According to ωB97X-D3(BJ), gaseous GaCl2(hfac)⁺ (doublet, cation of: dichloro(hexafluoroacetylacetonato)gallium) has a zero-point energy of 1.892 eV. According to ωB97X-D3(BJ), gaseous LaH(NMe2)2⁻ (doublet, anion of: bis(dimethylamido)hydridolanthanum) has a zero-point energy of 4.466 eV. According to ωB97X-D3(BJ), gaseous Co(EtCp)(OH)⁺ (singlet, cation of: (ethylcyclopentadienyl)(hydroxo)cobalt) (remark: a ground state's spin is unsure) has a zero-point energy of 4.271 eV. At the ωB97X-D3(BJ) level, gaseous Cu(Me-amd)2 (name: bis(N,N'-dimethylacetamidinato)copper) shows a zero-point energy of 7.147 eV. At the ωB97X-D3(BJ) level, gaseous InBr3(C2H4)⁻ (doublet, in loosely held pieces, anion of: tribromo(ethylene)indium) shows a zero-point energy of 1.471 eV. According to ωB97X-D3(BJ), gaseous Hf(NMe2)3(NSi2H6)⁺ (doublet, rearranged, cation of: tris(dimethylamido)(disilylamido)hafnium) has a zero-point energy of 8.254 eV.